Simulation summary

r2SCAN, against HSE06's band edges predicts that tellurium replacing silicon (TeSi) in 4H-SiC has a defect's donor level, below the conduction-band bottom of 0.61 eV and a defect's deepest level, from the nearer band edge of 0.83 eV.
r2SCAN, against HSE06's band edges gives a hydrogen interstitial (Hᵢ) in Ga₂Ag₂Se₃S (C2, no. 5) a defect's donor level, below the conduction-band bottom of 0.21 eV, a defect's deepest level, from the nearer band edge of 0.21 eV, a defect's acceptor level, above the valence-band top of 1.44 eV and a formation energy of interstitial H⁺ at the valence-band top of 0.53 eV.
r2SCAN, against HSE06's band edges predicts that a sodium interstitial (Naᵢ) in HgMgSi₂P₄ (I4̄, no. 82) has a defect's donor level, below the conduction-band bottom of 0.11 eV, a defect's acceptor level, above the valence-band top of 2.09 eV and a defect's deepest level, from the nearer band edge of 0.11 eV.
r2SCAN, against HSE06's band edges predicts that Ag on Fe's site in marcasite FeTe2 (Pnnm) has a defect's donor level, below the conduction-band bottom of 0.74 eV, a defect's acceptor level, above the valence-band top of 0.61 eV, a defect's deepest level, from the nearer band edge of 0.49 eV, a peak of the defect's emission of 0.56 eV and a defect's classical barrier to capture of 1.52 eV.
r2SCAN, against HSE06's band edges predicts that cobalt replacing silicon (CoSi) in Mg₂GeSiN₄ (Pmn2₁, no. 31) has a defect's donor level, below the conduction-band bottom of 2.83 eV, a defect's acceptor level, above the valence-band top of 1.74 eV and a defect's deepest level, from the nearer band edge of 1.74 eV.
a hydrogen-like model (on r2SCAN's band mass) predicts that interstitial Na in CaGeO3 perovskite (Pnma) (remark: a hydrogen-like estimate) has a defect's donor level, below the conduction-band bottom of 0.02 eV and a defect's deepest level, from the nearer band edge of 0.02 eV.
r2SCAN, against HSE06's band edges gives potassium replacing barium (KBa) in Ti₄SrBa₃O₁₂ (I4mm, no. 107) a defect's donor level, below the conduction-band bottom of 3.03 eV, a defect's acceptor level, above the valence-band top of 0.29 eV and a defect's deepest level, from the nearer band edge of 0.29 eV.
r2SCAN+rVV10, against HSE06's band edges predicts that thallium replacing magnesium (TlMg) in Cd₃MgS₄ (P4̄3m, no. 215) has a defect's donor level, below the conduction-band bottom of 0.98 eV, a defect's deepest level, from the nearer band edge of 0.98 eV, a peak of the defect's emission of 1.10 eV and a defect's classical barrier to capture of 0.49 eV.
r2SCAN, against HSE06's band edges gives a copper interstitial (Cuᵢ) in BeGeN₂ (Pna2₁, no. 33) a defect's donor level, below the conduction-band bottom of 1.47 eV, a defect's acceptor level, above the valence-band top of 3.55 eV and a defect's deepest level, from the nearer band edge of 1.47 eV.
r2SCAN, against HSE06's band edges gives gallium replacing tin (GaSn) in SnS₂ (Fd3̄m, no. 227) a defect's donor level, below the conduction-band bottom of 1.15 eV, a defect's deepest level, from the nearer band edge of 0.93 eV, a defect's acceptor level, above the valence-band top of 0.93 eV, a defect's classical barrier to capture of 0.15 eV and a peak energy of the acceptor's emission of 0.64 eV.
r2SCAN, against HSE06's band edges predicts that a phosphorus self-interstitial (Pᵢ) in ZnCdGe₂P₄ (I4̄, no. 82) has a defect's donor level, below the conduction-band bottom of 0.74 eV, a defect's acceptor level, above the valence-band top of 1.14 eV and a defect's deepest level, from the nearer band edge of 0.74 eV.
r2SCAN, against HSE06's band edges gives a sodium interstitial (Naᵢ) in epsilon-Bi₂O₃ a defect's donor level, below the conduction-band bottom of 0.24 eV and a defect's deepest level, from the nearer band edge of 0.24 eV.
r2SCAN, against HSE06's band edges gives a carbon interstitial (Cᵢ) in ZrMg₂O₄ (C2/m, no. 12) a defect's donor level, below the conduction-band bottom of 2.28 eV, a defect's acceptor level, above the valence-band top of 3.28 eV and a defect's deepest level, from the nearer band edge of 2.52 eV.
r2SCAN, against HSE06's band edges predicts that chromium replacing indium (CrIn) in Al₃InP₄ (P4̄3m, no. 215) has a defect's donor level, below the conduction-band bottom of 1.64 eV, a defect's acceptor level, above the valence-band top of 1.55 eV and a defect's deepest level, from the nearer band edge of 0.86 eV.
r2SCAN+rVV10, against HSE06's band edges predicts that a chlorine interstitial (Clᵢ) in Cd₃MgTe₄ (P4̄3m, no. 215) has a defect's donor level, below the conduction-band bottom of 1.28 eV, a defect's acceptor level, above the valence-band top of 0.71 eV and a defect's deepest level, from the nearer band edge of 0.71 eV.
r2SCAN, against HSE06's band edges gives rhenium replacing copper (ReCu) in Cu₂GeTeS₂ (Imm2, no. 44) a defect's donor level, below the conduction-band bottom of 0.67 eV, a defect's acceptor level, above the valence-band top of 0.82 eV and a defect's deepest level, from the nearer band edge of 0.34 eV.